tetragonal HfRu2Si (P4/mmm, No. 123) was studied in r2SCAN, where its solar absorptance αs (opaque) equals 51 %, its visible light transmittance of a 10 nm film equals 25 %, its width of the energy range where the principal components of Re ε differ in sign equals 0.00 eV and its average interband dielectric loss factor ε″ over the 800–2500 nm band equals 23.
Within r²SCAN+rVV10, orthorhombic La3SbAs2 (Immm, No. 71) is found to have a solar absorptance αs (opaque) of 64 %, a visible light transmittance of a 10 nm film of 44 %, a width of the energy range where the principal components of Re ε differ in sign of 0.00 eV and an average interband dielectric loss factor ε″ over the 800–2500 nm band of 10.